Computed values

A 2D form of cadmium iodide (CdI2) in No. 166 (layer count 1) was studied in HSE06+D3, where its electron affinity equals 3.52 eV. Within LDA, S substituting for O in NbO in Pm-3m (1 in 12) is found to have a density of states within about 0.4 eV of the Fermi level of 0.432 states/eV per atom. Within GGA-PBEsol, Sb substituting for S (next to 1 Hf and 2 Ti) in HfTi2SnS8 in C2/m (1 in 32) is found to have a density of states within about 0.4 eV of the Fermi level of 0.318 states/eV per atom. The (11-20) surface of NiAs-type magnesium selenide in No. 194 (t_film = 11.5 Å) was studied in HISS+SOC, where its computed smallest direct gap equals 3.527 eV. When bulk MgSe (zincblende, F-43m) is measured, the band gap is 4.0 eV.